[r²SCAN+rVV10] bare Ru(0001) slab, reaction C6H15O3Si* + H2O → Si(nPr)(OMe)3 + OH* at a full inhibitor layer of trimethoxy(propyl)silane (bound by Si(nPr)(OMe)3 → SiC6H15O3* + ½ H2; 1.9 per nm²), cell footprint 1.57 nm²: Bader net atomic charge of the reacting C at the saddle point = -1.13 e, Bader net atomic charge of the reacting H at the saddle point = 0.43 e